Computed values

At the r2SCAN level, interstitial He in NaWO3 (Pnma) shows a change in the cell's net magnetic moment due to a single helium interstitial of 0.00 μ_B.
At the r2SCAN level, a helium interstitial in antipolar orthorhombic ZrO2 shows a change in the cell's net magnetic moment due to a single helium interstitial of 0.00 μ_B.
According to r2SCAN, a helium interstitial in Zr5Sn3N (P63/mcm) has a change in the cell's net magnetic moment due to a single helium interstitial of 0.00 μ_B.
According to r2SCAN, a helium interstitial in NaPd2Pt6Si6 (Cmm2) has a change in the cell's net magnetic moment due to a single helium interstitial of 0.00 μ_B.
At the r2SCAN level, a helium interstitial in MgSnN2 (P41212) shows a change in the cell's net magnetic moment due to a single helium interstitial of 0.00 μ_B.
According to r2SCAN, a helium interstitial in LaAsO4 (I41/amd) has a change in the cell's net magnetic moment due to a single helium interstitial of 0.00 μ_B.
At the r2SCAN level, a helium interstitial in Zr8Pb5C6 (P2/m) shows a change in the cell's net magnetic moment due to a single helium interstitial of 0.00 μ_B.
At the r2SCAN level, a helium interstitial in ZrCuAs2 (P4/nmm) shows a change in the cell's net magnetic moment due to a single helium interstitial of 0.00 μ_B.
According to r2SCAN, a helium interstitial in Nb3Al3C (Fd-3m) has a change in the cell's net magnetic moment due to a single helium interstitial of 0.00 μ_B.
According to r2SCAN, interstitial He in half-Heusler ZrIrAs (F-43m) has a change in the cell's net magnetic moment due to a single helium interstitial of 0.00 μ_B.
At the r2SCAN level, a helium interstitial in Hf2Cu2Ga3 (Cmcm) shows a change in the cell's net magnetic moment due to a single helium interstitial of 0.00 μ_B.
According to r2SCAN, a helium interstitial in Gd4Pt2N (Fd-3m) has a change in the cell's net magnetic moment due to a single helium interstitial of 1.1 μ_B.